DFT results

| formula | space group | case | method | remark | result |
|---|---|---|---|---|---|
| amorphous 2:1:3 indium-gallium-zinc oxide | - | In atom (with a share of the trapped electrons; neighbours O at 2.12, 2.23, 2.29 and 2.51 Å; H at 2.33 Å; nearest metal In at 2.98 Å; 2.1 Å from the defect) at an O vacancy holding one H (charge -1; as H on metal; the missing O was bonded to 2 In and 1 Zn; nearest metals Zn at 1.8 Å, In at 2.1 Å, In at 2.3 Å, In at 3.3 Å and In at 3.4 Å) | LAK ΔSCF on r2SCAN geometries | not checked against measurements; a learned potential made the glass; metals trap two of the electrons, and in HSE06 such forms are almost never as stable as charge +1; includes a lasting rearrangement of the glass; without the cell's charged background, about 0.2 eV higher per unit of positive charge | XPS chemical shift ΔEb of the In 3d level relative to its mean in the defect-free film -0.14 eV |
| surface reaction NbF* + H* → Nb* + HF* on the Si-terminated NbSi2(10-12) surface | - | - | harmonic transition-state theory on optB88-vdW//rev-vdW-DF2 | the same calculation in rev-vdW-DF2 missed its lab check on barriers; only an estimate, as no saddle converged | log10 of the forward rate constant in s⁻¹ at 200 °C, per site at unit coverages -11.9; log10 of the forward rate constant in s⁻¹ at 300 °C, per site at unit coverages -7.2; log10 of the forward rate constant in s⁻¹ at 400 °C, per site at unit coverages -3.9 |
| CH3F on O-precovered Ru(0001) (quarter monolayer, hcp hollows, 2×2 periodicity) | - | adsorbed as the whole molecule, 0.99 per square nanometre | RPBE | not checked against measurements | adsorption energy (negative if bound) -0.06 eV |
| amorphous SiO2 with 4.1 Si-CH3 per nm² | - | C atom (in a molecule with no bond to the surface; bonded to 2 C and 2 Co) of intact adsorbed dicobalt hexacarbonyl tert-butylacetylene, coverage 0.69 per nm² | r2SCAN on r2SCAN+rVV10 geometries | one small patch, and a learned potential made the glass | Q_Bader of C (ground state) -0.31 e; net Bader charge of the core-ionized carbon atom, core-hole charge included -1.19 e; increase in the adsorbate's Bader electron population with the core hole (an overestimate of the charge transfer) 0.04 |
| α-Al2O3 | - | oxygen divacancy (Va_O–Va_O), charge +1, spin 1/2, about Ci symmetry, nucleus: O with 4 Al at 1.84 to 1.98 Å, 1.84 Å from the atom with the most spin, mean of 2 alike | HSE06 | - | site-projected net spin of p character (PAW sphere) 0.009 electrons |
| a-InGaZnO4 (low density, 5.24 g/cc) | - | O atom (bonded to 2 In and 1 Zn; 1.82 Å from the defect) at interstitial H (charge -1; as a hydroxyl; nearest metals Zn at 2.5 Å, In at 2.7 Å, In at 2.9 Å, Zn at 3.0 Å and In at 3.4 Å) | r²SCAN | such values missed their lab check; a learned potential made the glass; the structure isn't a minimum in HSE06; it may ionize in a larger cell; metals trap two of the electrons, and in HSE06 such forms are almost never as stable as charge +1 | ¹⁷O quadrupolar coupling constant C_Q 3.70 MHz; EFG asymmetry parameter η 0.83 |
| diamond cubic Si | Fd-3m, cubic | molybdenum in an interstitial position, spin state with total moment 1 μB for defect charge +1 and 0 μB for defect charge 0 | DD-r2SCAN | - | ΔQ (+1/0) 0.97 amu^½ Å; largest single-atom relaxation between charge states +1 and 0 0.07 Å |
| reaction Mo(N(CH3)2)2* + H* → Mo(N(CH3)2)* + HN(CH3)2* on Mo(321) | - | - | harmonic transition-state theory on r2SCAN+rVV10//rev-vdW-DF2 | the same calculation in rev-vdW-DF2 missed its lab check on barriers; the saddle is only one stage's, and another may be higher; DFT didn't follow the whole path | log10 of the forward rate constant in s⁻¹ at 200 °C, per site at unit coverages -5.9; log10 of the forward rate constant in s⁻¹ at 300 °C, per site at unit coverages -2.5; log10 of the forward rate constant in s⁻¹ at 400 °C, per site at unit coverages -0.2; log₁₀(k_−1/s⁻¹), reverse step, per site with θ = 1 for each reacting adsorbate, T = 300 °C 5.8 |
| Fe3C-type Pd3Si | - | relaxed using the r2SCAN functional, c the shortest axis and b the longest | LAK | - | ballistic conductance per unit area across the (001) plane 0.214 ×10¹⁵ S/m²; ballistic conductance per unit area across the (100) plane 0.236 ×10¹⁵ S/m²; ballistic conductance per unit area across the (010) plane 0.260 ×10¹⁵ S/m²; ballistic conductance per unit area across the (110) plane 0.248 ×10¹⁵ S/m²; ballistic conductance per unit area across the (101) plane 0.237 ×10¹⁵ S/m²; ballistic conductance per unit area across the (011) plane 0.237 ×10¹⁵ S/m² |
| zincblende GaP | - | hydrogen-silicon pair (H_i–Si_Ga), ground-state configuration in each charge state | HSE06 | not checked against measurements | lowest eigenvalue of the elastic dipole tensor in charge state 0 (positive for lattice expansion) -2.9 eV; P2 (q = 0), elastic dipole tensor eigenvalue with P1 ≤ P2 ≤ P3 (positive for expansion) -0.5 eV; P1 in the 0 charge state (elastic dipole principal values ordered P1 ≥ P2 ≥ P3, positive for dilatation of the crystal) -0.5 eV |
| amorphous HfO2 with 6.7×10¹⁴ OH/cm² | - | reaction Hf(NEtMe)4 → HfC12H32N4(H)* (in which the surface's O-H bond parts, with what it took from the surface in brackets; Hf(NEtMe)4 = tetrakis(ethylmethylamido)hafnium) at a full inhibitor layer of trimethoxy(propyl)silane (bound by Si(nPr)(OMe)3 + H* → SiC5H13O2* + CH4O; 2.5 per nm²), less one molecule per cell,, surface cell area 1.19 nm² | HSE06-D3(BJ)//r2SCAN+rVV10 | not checked against measurements; one patch of a glass that a learned potential made | transition-state energy relative to the separated reactants -0.56 eV; TS energy on the inhibited surface relative to that on the uninhibited surface, each at its best site 1.19 eV; energy of the adsorbed products relative to the separated reactants -0.80 eV |
| bixbyite In2O3 | Ia-3 | vacancy of O next to interstitial H, net spin 1 μB at charge +2 and 0 μB at charge +1, in a metastable form at charge +1 | DD-r2SCAN | one charge is never the lowest (negative U); the pair isn't bound at some charges; from an extrapolated curve; such values missed their lab check | Franck–Condon relaxation energy in charge state +1 after a vertical transition from charge state +2 0.43 eV; electron–phonon coupling strength (Huang–Rhys factor) in charge state +1, from the geometry of charge state +2 16 |
| IrAl | Pm-3m, cubic | aluminum-on-iridium-site plus iridium monovacancy pair | r²SCAN | this method missed its lab check on diffusion in compounds | migration energy barrier 3.94 eV; migration energy referenced to the lowest-energy metastable state on the migration path 3.16 eV |
| reaction NiI* → Ni* + I* on Ni-terminated δ-Ni2Si(100) (axes b < a < c) | - | - | harmonic transition-state theory on r2SCAN+rVV10//rev-vdW-DF2 | the same calculation in rev-vdW-DF2 missed its lab check on barriers; no saddle was found on the path | 200 °C forward rate constant, log10(k/s⁻¹) 5.4; 300 °C forward rate constant, log10(k/s⁻¹) 6.8; 400 °C forward rate constant, log10(k/s⁻¹) 7.9; log₁₀(k_−1/s⁻¹), reverse step, per site with θ = 1 for each reacting adsorbate, T = 300 °C 9.5 |
| Ge_Ga in free-standing monolayer GaSe | - | - | HSE06 | such sites, shapes and spins missed their lab check | M_tot (spin only, q = +1) 0.0 μB; shortest Ge–Se interatomic distance at charge +1 2.42 Å; Bader partial charge on the Ge atom, cell charge +1 0.66 e; M_tot (spin only, q = 0) 1 μB; shortest Ge–Se interatomic distance at charge 0 2.48 Å; Bader partial charge on the Ge atom, cell charge 0 0.56 e |
| free-standing (001) slab of nonpolar orthorhombic (Pbcn) ZrO2 with 6 cation layers | - | Miller indices referred to a 5.0 × 5.6 × 5.2 Å cell, 2 H2O adsorbed per 28 Å² surface cell on each side | r2SCAN+rVV10 | not checked against measurements; the Pbcn crystal isn't quite a minimum; it may have no barrier to the lower form; only metastable | E_form from bulk monoclinic P21/c and free molecular H2O at 0 K 80.4 meV per cation; ΔE above the lowest-energy configuration found for the same film 61 meV per cation |
| gas-phase dissociative electron attachment e⁻ + MoMeF3 → MoMeF2⁻ + F | - | - | CCSD(T)//ωB97X-D3(BJ) | not checked against measurements | thermodynamic threshold (T = 0 K) 3.94 eV |
| gas-phase dissociative ionization e⁻ + AlMe(NMe3) → AlMe⁺ + NMe3 + 2 e⁻ | - | - | ωB97M-V//ωB97X-D3(BJ) | not checked against measurements | thermodynamic threshold (T = 0 K) 8.26 eV |
| H-passivated Ge(110) | - | reaction H* + H* → H2(g) (recombinative desorption) at two bonded surface atoms (Ge-H and Sn-H), 1.36 nm² supercell | HSE06-D3(BJ)//r2SCAN+rVV10 with a ωB97M-V cluster correction | not checked against measurements; the surface rearranged as it relaxed | overall reaction energy, products separated 1.14 eV; energy of reaction to the adsorbed products (desorption not included) 1.06 eV; energy cost of desorbing the gaseous product from the surface 0.08 eV |
| the aqueous cleavage of the Zn-O bond of Zn(OH)(H2O)2-OSn(OH)3 (a cluster model of an oxide of In, Ga, Zn or Sn, such as IGZO or ITO) by oxalic acid | - | 3 further explicit waters, etchant at 1 mol/L, a path on which the metal first binds the new group | ωB97M-V/C-PCM//B3LYP-D4 | this method missed its lab check; the vibrations don't confirm a saddle; includes the metal's uptake of water; the metal may hold too few waters; forms with a further bridge, which can be much lower, were left out | free energy of the second transition state (formation of the Zn–O bond) relative to the isolated reactants at 25 °C -91.6 kJ/mol |
| free-standing Hf0.5Zr0.5O2 slab (parent phase: monoclinic P21/c, orientation: (-111), cation layers: 2) | - | alternating planes of hafnium and zirconium, uptake of 4 H2O per 44 Å² cell on each face | LDA on r2SCAN+rVV10 geometries | not checked against measurements | E_form from bulk monoclinic P21/c and free molecular H2O at 0 K -559.6 meV per cation |
| glassy Ga2O3 | - | Ga atom (bonded to 5 O; 3.80 Å from the defect) at interstitial H (charge +1; as a hydroxyl; nearest metals Ga at 2.4 Å, Ga at 2.5 Å, Ga at 3.0 Å, Ga at 3.3 Å and Ga at 3.4 Å) | HSE06 on r2SCAN geometries | such values missed their lab check; a learned potential made the glass | ⁷¹Ga quadrupole coupling C_Q (eQV_zz/h) -7.8 MHz |
| the coincidence interface of Mo(110) with two sheets of graphene | - | matched at 16:22 surface cells, rotated by 6.2°, graphene strained by -0.1% and -2.6% | RPBE+D4 | the same calculation in r2SCAN missed its lab check; an idealized interface; a lower structure may exist; its dispersion energy is unsure | adhesion energy 1.18 J/m2 |
| H interstitial in 1:3:6 (In:Ga:Zn) amorphous In-Ga-Zn oxide | - | simulation cell of 154 atoms, sample ID 7, Fermi level at the conduction band bottom, energies vs. ½H2 | HISS | a learned potential made the glass; not checked against measurements | E_form (q = +1, most stable site) -0.23 eV; ΔEf(q = -1) at the lowest-energy site, with q = -1 limited to the hydride -0.29 eV |
| amorphous 1:3:2 indium-gallium-zinc oxide | - | O atom (neighbours Ga at 1.82 Å (which has 3 O), Ga at 1.87 Å (4 O), Zn at 1.96 Å (4 O); 2.89 Å from the defect) at an O vacancy (charge +1; the missing O was bonded to 3 Ga; nearest metals Ga at 1.7 Å, Ga at 1.9 Å, Ga at 2.2 Å, Ga at 3.4 Å and Ga at 3.5 Å) | HSE06 on r2SCAN geometries | not checked against measurements; a learned potential made the glass; this form is never the stable one in HSE06 | ¹⁷O Fermi contact term -32.6 MHz; ¹⁷O hyperfine principal value (smallest in magnitude) -20.8 MHz; intermediate-magnitude principal value of the ¹⁷O hyperfine tensor -21.5 MHz; principal ¹⁷O HFCC (largest in magnitude) -55.7 MHz |
| Si3N4 with an amorphous structure | - | reaction Si-N + NH3 → Si-NH2 + H-N of one molecule with one Si-N bond, averaged over 3 representative bonds | rev-vdW-DF2 on r2SCAN+rVV10 geometries | barely checked against measurements; a learned potential made the glass; probably about 0.2 eV too low, to judge by coupled cluster on molecules; many such bonds gave no path; at some sites the attacked bond doesn't fully break; at some sites a higher saddle may lie on the way | E(TS) − E(free molecule) − E(empty glass) 2.72 eV |
| Cl/Cu(110) at a coverage of 1.4 atoms/nm² | - | recoil ejection of CuCl from the surface, kick along the outward normal to the group CuCl as a whole with ligands that it shared with its neighbours, which has 7 Cu-Cu and 1 Cl-Cu bonds to the surface and whose Cu lies 1.83 Å below the highest atom, 0.72 nm² cell at 0 K | r²SCAN | - | mean length of its Cu-Cu bonds to the surface (before the kick) 2.53 Å; Cl–Cu bond length to the surface before the recoil 2.24 Å; Cu-Cl bond length within the group (before the kick) 2.24 Å; net Bader charge on the group before the kick -0.36 e; atoms-in-molecules (AIM) charge on the kicked Cu before the impulse 0.20 e; mean Bader charge on the bonded Cu neighbors before the kick 0.03 e |
| amorphous In-Ga oxide (In:Ga = 1:5) | - | In atom (neighbours O at 2.08, 2.08, 2.09, 2.17 and 2.19 Å; nearest metal Ga at 3.23 Å; 5.86 Å from the defect) at an O vacancy holding one H (charge 0; as H on metal; the missing O was bonded to 1 In and 2 Ga; nearest metals Ga at 1.8 Å, In at 2.1 Å, Ga at 2.7 Å, Ga at 3.5 Å and Ga at 3.6 Å) | HSE06 on r2SCAN geometries | a learned potential made the glass; it may ionize in a larger cell; this form is never the stable one in HSE06 | s-like net spin within the atom's PAW radius 0.006 electrons; spin-up minus spin-down p occupancy of the atom's PAW sphere 0.001 electrons; net spin of d character in the atom's projector augmented-wave sphere 0.000 electrons |
| near-interface Ge dangling bond with two Si and one Ge back-bonds at SiO2 on strain-relaxed Si0.5Ge0.5(001) | - | 0.5 Å into the Si0.5Ge0.5 from interface 2, total charge 0, reaction: Ge• + H2 → Ge-H + H | HISS | one path at one site in one model; the released atom ends up bonded, not free; the same calculation in HSE06 missed its lab check | barrier height for the reverse reaction 1.25 eV |
| bare Rh(111) | - | S atom (bonded to 3 Rh of the surface) of reacted COS (split into CO (on Rh) and S (on Rh)), coverage 1.01 per nm² | r2SCAN ΔSCF on r2SCAN+rVV10 geometries | its lab check passed, but had no case like this; other products may be lower | binding energy of the S 2p3/2 photoemission line (zero at the Fermi level, calibrated using one measured line) 161.55 eV |
| the gas-phase reaction Ni(Me-amd)2 + H2O → Ni(OH)(Me-amd) + HMe-amd | - | Me-amd: N,N'-dimethylacetamidinato | ωB97M(2)//PBE0-D3(BJ) | not checked against measurements; far from the other functionals | molar enthalpy of reaction, Δ_rH_m, at 298 K 123.0 kJ/mol |
| amorphous 1:1:4 indium-gallium-zinc oxide | - | O atom (bonded to 2 Ga and 1 Zn; 3.82 Å from the defect) (the lower in coupling of 2 such) at interstitial H (charge +1; as a hydroxyl; nearest metals Zn at 2.3 Å, Zn at 2.5 Å, Zn at 2.5 Å, In at 2.6 Å and Ga at 2.7 Å) | r²SCAN | such values missed their lab check; a learned potential made the glass | ¹⁷O quadrupolar coupling constant C_Q 3.73 MHz; EFG asymmetry parameter η 0.88 |